Computed values

Task: estimate the HISS result for CaCu2Ge4La (Amm2, orthorhombic).
Answer: computed band-gap energy 0.00 eV

Task: estimate the r²SCAN result for NiPdSi (P4/nmm, tetragonal).
Answer: density of states N(E) averaged over approximately E_F ± 0.4 eV 0.167 states/eV per atom

Task: estimate the SevenNet-0 (machine-learned potential) result for ZnRuPt3 (P2/m) (1 + 1 superlattice).
Answer: bulk modulus K 202 GPa

Q: What does GGA-PBEsol give for Ta2V (P4/mmm, tetragonal)?
A: The E_f is 0.03 eV atom⁻¹.

Task: estimate the r²SCAN result for MoIr2Co (Ama2).
Answer: density of states N(E) averaged over approximately E_F ± 0.4 eV 0.580 states/eV per atom, near-E_F spin polarization 4.55 % and maximum local spin moment 1.570 Bohr magnetons

Task: estimate the GGA-PBEsol result for chalcopyrite MgSb2Sn.
Answer: electron effective mass 0.04 m0

Task: estimate the LDA result for FeNi4 (I4/m, tetragonal).
Answer: density of states N(E) averaged over approximately E_F ± 0.4 eV 1.215 states/eV per atom, near-E_F spin polarization -53.91 % and maximum local spin moment 2.634 Bohr magnetons

Q: What does r²SCAN give for chalcopyrite Sb2SiZn?
A: The direction-averaged hole mass m_h (harmonic mean) is 0.121 m0.